First-principles data

Cd4MgTe5 (space group I-4m2), biaxial ε∥ = -3%, (001) plane by AM05 => V/N 34.2 Å3/atom
SnCdCu2SeSTe2 (space group Cm) by BEEF-vdW => mean density of states in a window of roughly ±0.4 eV centred on EF 0.194 states/eV per atom, E_mix (ref. Cu2CdSnSe2Te2 and Cu2CdSnS2Te2, both Fmm2) -2.059 meV/atom
Al4PdRu3 (space group Pmmm) by PET-MAD-S 1.6 (machine-learned potential) => minimum optical phonon frequency ω_min at the Γ point (imaginary modes negative) 111.8 cm-1
TiGe2 (space group I4/mmm) by SOGGA11 => minimum optical phonon frequency ω_min at the Γ point (imaginary modes negative) 115.8 cm-1
InScCO (space group R-3m) by PBEsol on HSE06 bands with spin–orbit coupling (remark: doubtful) => c-axis μp at 300 K 0.845 cm²/(V s)
AlPd2Ba (space group P63/mmc) by SevenNet-l3i5 (machine-learned potential) => heat of formation -0.71 eV/atom
In2Se (space group R-3m), at the lattice parameters of In2S by r2SCAN meta-GGA (remark: without LO-TO splitting) => highest Γ-point phonon frequency 160 cm-1
ZrTe2 (space group R-3m), at 1.5 GPa by rVV10 => mean density of states in a window of roughly ±0.2 eV centred on EF 0.319 states/eV per atom, Fermi velocity averaged over the Fermi surface 5.012 10⁵ m/s
Pd2Mo (space group I4/mmm) by SCAN (remark: doubtful: it includes the strain energy of another functional's geometry) => heat of formation 0.06 eV/atom
Cu2SrP (space group I-4m2) by DFT (PBEsol) => mean density of states in a window of roughly ±0.2 eV centred on EF 0.484 states/eV per atom, Fermi velocity averaged over the Fermi surface 3.967 10⁵ m/s, VRH shear modulus G 31.75 GPa, modulus of elasticity (Hill average) 83.50 GPa, C11 160.2 GPa, C12 33.47 GPa
Ca2AgCd (space group P4/mmm), on the lattice of Ca2AgIn by optB88-vdW => mean density of states in a window of roughly ±0.2 eV centred on EF 0.808 states/eV per atom, Fermi velocity averaged over the Fermi surface 5.056 10⁵ m/s
BiLiS2 (space group R-3m) by SCAN+rVV10 => V/N 27.6 Å3/atom
SnMo2C (space group P-6m2) by HSE06 hybrid DFT => mean density of states in a window of roughly ±0.2 eV centred on EF 0.569 states/eV per atom, Fermi velocity averaged over the Fermi surface 5.519 10⁵ m/s, VRH shear modulus G 108.8 GPa, modulus of elasticity (Hill average) 279.1 GPa, C11 340.0 GPa, C12 157.0 GPa
Pt3AgMg4Sb4 (space group P-43m) by r2SCAN meta-GGA => Debye temperature ΘD from the average sound velocity 258.0 K
ScLiTe2 (space group P-3m1) by DFT (PBEsol) (remark: doubtful) => static relative permittivity 24.1
Cs4Sr4P2BiAs (space group I4mm) by r2SCAN meta-GGA => heat of formation -0.93 eV/atom
LiK2Cs3Sb2 (space group R-3m) by DFT (PBEsol) => V/N 40.2 Å3/atom
Ti2Sr3GeO9 (space group P-3m1) by MACE-MPA-0 (machine-learned potential) (remark: without LO-TO splitting) => highest Γ-point phonon frequency 780 cm-1
Pd2PtFe3 (space group Cmmm) by PBEsol+DMFT => calculated electronic band gap 0.00 eV
Ga2GeSe (space group I-42d) by DFT (PBEsol) => electron band mass 0.02 m_0
Au8MnTiSc2 (space group I4/mmm) by r2SCAN meta-GGA => mean density of states in a window of roughly ±0.4 eV centred on EF 0.335 states/eV per atom, spin polarisation near the Fermi level 4.87 %, largest single-site spin moment (m_max) 4.371 μB
CdZn3Cu2Ru2 (space group Fmmm), under biaxial strain of +2% in the (001) plane, other dimensions fixed by DFT (PBEsol) => minimum optical phonon frequency ω_min at the Γ point (imaginary modes negative) 57.37 cm-1
K2RbCsI4 (space group P2/m), under an applied pressure of 2 GPa by r2SCAN meta-GGA => minimum optical phonon frequency ω_min at the Γ point (imaginary modes negative) 19.02 cm-1, average electronic part of the relative permittivity 2.896, directionally averaged long-wavelength refractive index 1.702
SnZn2SiO6 (space group R3), biaxial ε∥ = +3.6%, (11-20) plane by r2SCAN+rVV10 => V/N 10.2 Å3/atom
BaInSiH (space group P3m1) by vdW-DF-C09 => electron band mass 0.30 m_0
HfTe (space group Pnma) by DFT (PBEsol) (remark: without LO-TO splitting) => highest Γ-point phonon frequency 181 cm-1
Y2TiInN (space group P4/mmm) by rev-vdW-DF2 => heat of formation -1.02 eV/atom
Al3Sc2N5 (space group Imm2) by vdW-DF-cx => calculated electronic band gap 2.65 eV
Bi2OS2 (space group P4/nmm), biaxial ε∥ = -1.5%, (110) plane by HSE06+D3 => strain along the (110) plane normal 0.523 %
ZnCuNiSr (space group R3m) by DFT (PBEsol) => mean density of states in a window of roughly ±0.2 eV centred on EF 0.514 states/eV per atom, Fermi velocity averaged over the Fermi surface 4.990 10⁵ m/s
orthorhombic ZnGeN2 (space group Pna21), under biaxial strain of +2.25% in the (001) plane, other dimensions fixed by B3PW91 => calculated direct band gap 3.291 eV; vs experimental value: unstrained ZnGeN2 (orthorhombic, Pna21): band gap = 3.3 eV
CdAg2SiSSe3 (space group Cm), biaxial ε∥ = -1%, (001) plane by HSE06 hybrid DFT (remark: without LO-TO splitting) => highest Γ-point phonon frequency 484 cm-1